DFT results

crystal  system  method  remark  result
elementary step CH$_{3}$CH$_{2}$I* → CH$_{2}$CH$_{2}$I* + H* on PF$_{3}$-covered Rh(111) with 3.0 preadsorbed PF$_{3}$ per nm²  slab cell with a surface area of 1.01 nm²  RPBE//rev-vdW-DF2  further bonds break past the saddle  activation energy from the adsorbed reactant 1.38 eV; ΔΔE_TS (covered − clean, each vs. gas phase) 1.26 eV
reaction Ru(Me-amd)2(CO)2* → Ru(Me-amd)(CO)2* + Me-amd* on Ru(0001) precovered with 1.3 Me-amd per nm²  1.59 nm² cell, Me-amd: N,N'-dimethylacetamidinate  RPBE//rev-vdW-DF2  the search may have missed a lower arrangement of the layer  activation energy from the adsorbed reactant 0.31 eV; TS energy vs. gas-phase reactant 0.26 eV